HSE06-D3(BJ)//r2SCAN+rVV10 with a ωB97M-V cluster correction run on a-SiO2 at a surface coverage of 4.1 OH/nm², reaction O-H* + SiHCl3 → O-SiCl3* + H2 (first ligand exchange), in-plane supercell area of 1.45 nm² (remark: not checked against measurements; one patch of a glass that a learned potential made) finished: energy of adsorption of the unreacted species (exothermic taken as negative) = -0.75 eV, overall reaction energy ΔE (isolated reactants → isolated products) = -1.16 eV, reaction energy from isolated reactants to adsorbed products (before desorption) = -1.22 eV, ΔE_des (gaseous product) = 0.05 eV
r2SCAN+rVV10 run on Si(110) surface with its remaining dangling bonds terminated by H, reaction Si2H6(g) → Si2H5* + H* (dissociative adsorption) at two top atoms that surface each other across a trough (bare Si and bare Si), A = 1.25 nm² per surface cell (remark: not checked against measurements) finished: precursor-state adsorption energy before reaction (negative = bound) = -0.26 eV, energy change on going from the separated reactants to the product = -2.46 eV
RPBE//r2SCAN+rVV10 run on 2×1-reconstructed Si0.5Ge0.5(100) surface, one Cl per dimer atom, etch step (*Ge)(*GeCl)(*Si)SiCl + HCl(g) → (*GeCl)(*Si)SiCl2 + *GeH (HCl breaking the Si-Ge back bond), surface area of 1.22 nm² per cell (remark: not checked against measurements; one random arrangement of the alloy) finished: adsorption energy of the unreacted molecule (negative = exothermic) = 0.06 eV, energy change from the separated reactants to the product = 1.02 eV